(11-20)-oriented RuRhCoAl3 surface (P3m1), 4.1 Å film by GGA-PBEsol => surface energy 2.52 J/m²
(100)-oriented RuRhNi2 surface (I-4m2), 5.4 Å film by r2SCAN meta-GGA => mean distance to the nearest neighbour 2.495 Å, distance between the film's outermost nuclei 3.499 Å, shortest distance between two atoms 2.484 Å
(100)-oriented RbMgMnCl6 surface (C2), 6.5 Å film by HSEsol => electron affinity 6.07 eV
(001)-oriented ZrRh8Sb2 surface (Immm), 6.1 Å film by HSEsol => work function 4.91 eV
(11-20)-oriented K2PdNiH6 surface (P-3m1), 5.6 Å film by GAM => ionization potential 2.15 eV
InSbTe4 (C2/m), (010) surface, 8.6 Å film by GGA-PBEsol => mean distance to the nearest neighbour 2.846 Å, distance between the film's outermost nuclei 7.662 Å, shortest distance between two atoms 2.792 Å
Sc3SiTe2 (C2/m) by r2SCAN meta-GGA => density of states within about 0.4 eV of the Fermi level 0.406 states/eV per atom
bridgmanite (MgSiO3) (Pnma), Te substituting for Mg, 1 in 8 by HSE06 hybrid DFT => substitution energy 10.87 eV